Simulation summary

Within GFN1-xTB (tight binding), Ga6P2As3Sb (P3m1) is found to have a volume per atom of 24.2 Å³ per atom. Within r²SCAN+D3(BJ), TaPt2SSe5 (P3m1) (biaxial ε∥ = +0.8%, (0001) plane) is found to have a volume per atom of 21.5 Å³ per atom. Within r²SCAN, LaY2Au2Zn (I4mm) is found to have a volume per atom of 24.2 Å³ per atom. Within r²SCAN+SOC, CaIn2SnO6 (R3) (at a pressure of 12 GPa) is found to have a volume per atom of 12.2 Å³ per atom.